Simulation summary

Q: What does r2SCAN give for the zirconium gallium silicide ZrGaSi₂ [Pmma]?
A: The formation energy per atom is -0.47 eV per atom.

Task: estimate the r2SCAN result for the calcium platinum hydride CaPtH₆ [P6₃mc].
Answer: formation energy per atom -0.47 eV per atom

Q: What does r2SCAN+U give for the copper magnesium oxide CuMg₂O₃ [Immm]?
A: The formation energy per atom is -2.24 eV per atom.

Q: What does r2SCAN give for ZrErSbO₅ [P2₁/c]?
A: The formation energy per atom is -3.11 eV per atom.

Task: estimate the r2SCAN+rVV10 result for the aluminum ruthenium molybdenum selenide Al₂RuMoSe₆ [P1̄] (spin polarization neglected).
Answer: formation energy per atom -0.57 eV per atom

Task: estimate the r2SCAN result for the Sc-Ti-Mn compound ScTi₃Mn₄ [Im3̄m] (spin polarization neglected).
Answer: formation energy per atom 0.17 eV per atom

Task: estimate the r2SCAN result for indium monosulfide [Pnnm].
Answer: formation energy per atom -0.70 eV per atom
Experiment gives InS (Pnnm) a formation enthalpy of -133.9 kJ/mol (298 K).

Q: What does r2SCAN give for the Sr-Mo-Al compound Sr₃Mo₂Al₃ [Amm2]?
A: The formation energy per atom is -0.14 eV per atom.

Q: What does r2SCAN+rVV10 give for AcFrPo₂ [R3̄m]?
A: The formation energy per atom is -1.49 eV per atom.

Q: What does r2SCAN give for the calcium iron oxide Ca₅Fe₆O₁₄ [R3̄]?
A: The formation energy per atom is -2.27 eV per atom.

Task: estimate the r2SCAN result for Fe3Pd5 [Cmmm].
Answer: formation energy per atom -0.13 eV per atom

Task: estimate the r2SCAN result for Li7PS2 [R-3].
Answer: formation energy per atom -0.97 eV per atom

Task: estimate the r2SCAN result for RhVO4 [Pnc2].
Answer: formation energy per atom -1.84 eV per atom

Task: estimate the r2SCAN result for Re4Os5B [P-3m1].
Answer: formation energy per atom -0.13 eV per atom

Task: estimate the r2SCAN+rVV10 result for Au4MoTe4 [P-3].
Answer: formation energy per atom 0.03 eV per atom

Task: estimate the r2SCAN result for antiperovskite AgMn₃N [Pm3̄m].
Answer: formation energy per atom -0.32 eV per atom